Calculated properties

Within optPBE-vdW, a (010)-oriented FrCuAs surface (C2/m) (8.3-Å-thick slab) is found to have a density of states within about 0.2 eV of the Fermi level of 1.011 states/eV per atom.

a (001)-oriented VMo2 surface (I4/mmm) (13.8-Å-thick slab) was studied in MVS, where its density of states within about 0.2 eV of the Fermi level equals 1.089 states/eV per atom.

Within PBEsol, a (10-11)-oriented D024 ZrPd3 surface (9.7-Å-thick slab) is found to have a density of states within about 0.2 eV of the Fermi level of 0.454 states/eV per atom.

CoSi (P21/c) was studied in LDA, where its density of states within about 0.2 eV of the Fermi level equals 0.163 states/eV per atom.

Within PBEsol, Mg6Ir2Rh (P-3m1) is found to have a density of states within about 0.2 eV of the Fermi level of 0.322 states/eV per atom.

A two-dimensional crystal of GaAl3N3Sb (P3m1) (layer count 2) was studied in HISS+SOC (remark: doubtful), where its density of states within about 0.2 eV of the Fermi level equals 0.097 states/eV per atom.

A thin (100)-oriented layer of Ni2AgSn (film thickness ca. 9 Å, {0001} surface in the underlying hexagonal setting) was studied in vdW-DF2, where its density of states within about 0.2 eV of the Fermi level equals 0.704 states/eV per atom.

Within vdW-DF-cx, CaMgLa2 (P4mm) is found to have a density of states within about 0.2 eV of the Fermi level of 1.252 states/eV per atom and a mean Fermi velocity of 2.735 10⁵ m/s.

Within LDA, NiAl2 (I4/mmm) is found to have a density of states within about 0.2 eV of the Fermi level of 0.394 states/eV per atom.

Within r2SCAN, VCrIrSi (F-43m) is found to have a density of states within about 0.2 eV of the Fermi level of 0.314 states/eV per atom and a mean Fermi velocity of 2.402 10⁵ m/s.

Within PBEsol, the (100) surface of PdAl3 (Pnma) (6.7 Å film) is found to have a density of states within about 0.2 eV of the Fermi level of 0.211 states/eV per atom.

The (100) surface of Ca2Zn3 (Immm) (6.6 Å film) was studied in PBEsol, where its density of states within about 0.2 eV of the Fermi level equals 0.668 states/eV per atom.

Within r2SCAN+rVV10, a (100)-oriented ordered W0.8Mo0.2 surface (I4/m) (7.0-Å-thick slab) is found to have a density of states within about 0.2 eV of the Fermi level of 0.867 states/eV per atom.

a (110)-oriented RhNi4Al5 surface (P4/mmm) (8.2-Å-thick slab) was studied in HSE06, where its density of states within about 0.2 eV of the Fermi level equals 0.341 states/eV per atom.

The (10-10) surface of Pd3Au3Ga2 (P-62m) (18.3 Å film) was studied in PBEsol, where its density of states within about 0.2 eV of the Fermi level equals 0.381 states/eV per atom.

A thin (100)-oriented layer of HfWSi (thickness of about 10 Å, with substitution of the outermost Hf by Zr) was studied in r2SCAN, where its density of states within about 0.2 eV of the Fermi level equals 0.581 states/eV per atom.